{"compound": "Al2LuLaO6", "space_group": "I-42m, No. 121", "method": "HSE06@PBE", "calculated lowest direct bandgap [eV]": 5.612}
{"compound": "MgTe", "space_group": "Fm-3m", "method": "PET-MAD-S 1.6+D3(BJ) (machine-learned potential)", "shear modulus (VRH average) [GPa]": 32.62, "aggregate Young's modulus Y (VRH) [GPa]": 79.55, "Poisson's ratio (Voigt–Reuss–Hill average)": 0.219, "longitudinal sound speed in the polycrystalline material [km/s]": 4.303, "transverse acoustic velocity v_T in polycrystalline form [km/s]": 2.580, "Debye temperature from elastic wave velocities [K]": 287.8}